DFT results

* Hg3ZnS4 (P-43m), (110) surface, ending in half a plane of Hg over S: r2SCAN+rVV10 γ_surf 0.5 J m⁻²
* triclinic titanium tin oxide (TiSn4O10) (P-1, no. 2), (-1 1 2)-oriented surface, terminated by 5 O, with Ti2Sn8O10 beneath: r2SCAN meta-GGA γ_surf 1.3 J m⁻²